With rev-vdW-DF2, we obtain for SiH2F adsorbed on Mo(321) (remark: this method missed its lab check) a formation energy (against HF(g), SiH4(g) and H2(g)) of -3.70 eV. Calculations on the Li + Sr system (two neutral atoms in free space) (lowest electronic state found, classical scattering by the repulsive part of the potential, by centre-of-mass energy) with scalar-relativistic Hartree-Fock (remark: not checked against measurements) yield a momentum-transfer cross section (at 100 eV) of 2.20 Å², a momentum-transfer cross section (at 300 eV) of 1.05 Å², a momentum-transfer cross section (at 1000 eV) of 0.423 Å² and a momentum-transfer cross section (at 3000 eV) of 0.152 Å².